Simulation summary

Calculations on the reaction TaCp(CO)2* → TaCp(CO)* + CO* on N-terminated ε-TaN(10-11) with harmonic transition-state theory on optB88-vdW//rev-vdW-DF2 (remark: the same calculation in rev-vdW-DF2 missed its lab check on barriers) yield a log10 of the backward rate constant in s⁻¹ (300 °C, per site at unit coverages) of 8.5.
Calculations on I transfer from adsorbed SiBrI3 to the Si/Ti-terminated C54-TiSi2(131) surface (unit cell with a < b < c) to give SiBrI2* and I* with harmonic transition-state theory on rev-vdW-DF2 (remark: this method missed its lab check on barriers; it probably has a faster way to split; an earlier saddle may be higher; a reactant or product has no intact minimum; further bonds break past the saddle) yield a log10 of the backward rate constant in s⁻¹ (300 °C, per site at unit coverages) of 3.3.
Calculations on the reaction Ir(hfac)(CO)* → Ir(hfac)* + CO* on Ir(100) (hfac: hexafluoroacetylacetonate) with harmonic transition-state theory on optB88-vdW//rev-vdW-DF2 (remark: the same calculation in rev-vdW-DF2 missed its lab check on barriers; the barrier may be far too high, as the path may not begin at the reactant's lowest pose) yield a log10 of the backward rate constant in s⁻¹ (300 °C, per site at unit coverages) of 9.7.
Calculations on SiCl3N(CH3)2* → SiCl2N(CH3)2* + Cl* on the Ni/Si-terminated NiSi(010) surface (lattice parameters b < a < c) with harmonic transition-state theory on RPBE//rev-vdW-DF2 yield a log10 of the backward rate constant in s⁻¹ (300 °C, per site at unit coverages) of -2.6 and a log10 of the reaction probability per collision from the gas (300 °C) of -17.2.
Calculations on the reaction Ti(cyclo[CCHCHCHCH])(CH3)2(Cp)* → Ti(CH3)2(Cp)* + cyclo[CCHCHCHCH]* on Si-terminated TiSi(210) (axes b < c < a) with harmonic transition-state theory on optB88-vdW//rev-vdW-DF2 (remark: the same calculation in rev-vdW-DF2 missed its lab check on barriers) yield a log10 of the backward rate constant in s⁻¹ (300 °C, per site at unit coverages) of -1.2.
Calculations on the reaction HfCpCl2* → HfCpCl* + Cl* on Si-terminated HfSi(210) (axes b < c < a) with harmonic transition-state theory on RPBE//rev-vdW-DF2 (remark: a lower minimum than the products' lies just after the saddle) yield a log10 of the backward rate constant in s⁻¹ (300 °C, per site at unit coverages) of 8.9.
With harmonic transition-state theory on rev-vdW-DF2, we obtain for the reaction Ti(N(CH3)2)3(NH3)(Cp)* → Ti(N(CH3)2)3(Cp)* + NH3* on N/Ti-terminated TiN(100) (remark: this method missed its lab check on barriers; only an estimate, as no saddle converged) a log10 of the backward rate constant in s⁻¹ (300 °C, per site at unit coverages) of 7.7.
With harmonic transition-state theory on RPBE//rev-vdW-DF2, we obtain for the reaction Pt(CH3)2(cod)* → Pt(CH2)(CH3)(cod)* + H* on Pt(111) (cod: 1,5-cyclooctadiene) (remark: an adsorbate's ring lies on the surface, and has nearly left its metal; it probably has a faster way to split) a log10 of the backward rate constant in s⁻¹ (300 °C, per site at unit coverages) of 6.8.
With harmonic transition-state theory on r2SCAN+rVV10//rev-vdW-DF2, we obtain for the reaction CH3CH2I* → CH2CH2I* + H* on Mo(110) precovered with 2.9 (CH3)3CN per nm² (1.75 nm² cell) (remark: the same calculation in rev-vdW-DF2 missed its lab check on clean surfaces' barriers; an adsorbed state may be short-lived; the barrier may be too high, as the path starts above the reactants' lowest state; the path may rise further; only an estimate, as no saddle converged; further bonds break past the saddle) a log10 of the backward rate constant in s⁻¹ (300 °C, per site at unit coverages) of 3.5.
Calculations on Al(CH3)3Cl* dissociation to Al(CH3)3* + Cl* at the (110) surface of tungsten with harmonic transition-state theory on rev-vdW-DF2 (remark: this method missed its lab check on barriers; only an estimate, as no saddle converged; further bonds break past the saddle) yield a log10 of the backward rate constant in s⁻¹ (300 °C, per site at unit coverages) of 11.4.
With harmonic transition-state theory on optB88-vdW//rev-vdW-DF2, we obtain for the elementary step BH2OC(CF3)(CHC(CF3)(O))* → BH2* + hfac* over Rh(100) (hfac: hexafluoroacetylacetonate) (remark: the same calculation in rev-vdW-DF2 missed its lab check on barriers) a log10 of the backward rate constant in s⁻¹ (300 °C, per site at unit coverages) of 2.8 and a log10 of the reaction probability per collision from the gas (300 °C) of 0.0.
Calculations on the reaction SiHCl3* → SiHCl2* + Cl* on Co/Si-terminated CoSi(100) precovered with 8.5 Cl per nm² (1.17 nm² cell) with harmonic transition-state theory on RPBE//rev-vdW-DF2 (remark: the surface itself rearranges; the layer rearranges into a higher form than its reference, and a lower one may exist; the saddle has no imaginary mode on a rigid slab) yield a log10 of the backward rate constant in s⁻¹ (300 °C, per site at unit coverages) of 5.9.
With harmonic transition-state theory on rev-vdW-DF2, we obtain for SiI2OH* dissociation to SiIOH* + I* over the hexagonal MoSi2(10-11) surface with Si termination (remark: this method missed its lab check on barriers; the surface itself rearranges; the barrier may be too low, as DFT didn't follow the whole path) a log10 of the backward rate constant in s⁻¹ (300 °C, per site at unit coverages) of 6.3.
Calculations on the dissociation of adsorbed SiH3Cl into adsorbed SiH2Cl and adsorbed H on the Si-terminated (011) surface of IrSi (b < a < c setting) precovered with 5.1 F per nm² (surface cell area 1.57 nm²) with harmonic transition-state theory on rev-vdW-DF2 (remark: this method missed its lab check on clean surfaces' barriers) yield a log10 of the backward rate constant in s⁻¹ (300 °C, per site at unit coverages) of 1.8.
With harmonic transition-state theory on rev-vdW-DF2, we obtain for the elementary step HCOOH* ⟶ CHOH* + O* on a Ru(0001) surface precovered with hexafluoroacetylacetonate at 1.3 nm⁻² (1.59 nm² cell, hfac: hexafluoroacetylacetonate) (remark: this method missed its lab check on clean surfaces' barriers) a log10 of the backward rate constant in s⁻¹ (300 °C, per site at unit coverages) of -0.2.
With harmonic transition-state theory on RPBE//rev-vdW-DF2, we obtain for Co(CO)3(NO)* → Co(CO)2(NO)* + CO* on Co/Si-terminated CoSi2(110) (remark: the barrier may be far too high, as the path may not begin at the reactant's lowest pose; it probably has a faster way to split; the saddle is mainly another motion than the bond's breaking) a log10 of the backward rate constant in s⁻¹ (300 °C, per site at unit coverages) of 0.7 and a log10 of the reaction probability per collision from the gas (300 °C) of -4.2.